crystal & symmetry & case & theory & theoretical energy band gap [eV] \\
\hline
Ba3CaRh2O8 & P-3m1 & - & hybrid DFT (HSE06) & 1.6 \\
Co2NiNb & P4/mmm, no. 123 & - & DFT (LDA) & 0.0 \\
Cr2Ir2C & R-3m & - & vdW-DF2 & 0.0 \\
ZrV5C4 & P3m1 & on the lattice of ZrTi5C4 & hybrid DFT (HSE06) & 0.0 \\
GeI3 & R-3, no. 148 & - & evGW0@r²SCAN & 4.2 \\
Pt4TaS7Se3 & P3m1, no. 156 & - & HSE06+D3(BJ) & 0.0 \\
Al6GaP4As3 & R3m & +0.8% biaxial strain in the (0001) plane & hybrid DFT (HSE06) & 1.9 \\
C4H4Cl2HgN2O & P21/c, no. 14 & pressure: 1.5 GPa & r²SCAN+rVV10 & 3.1 \\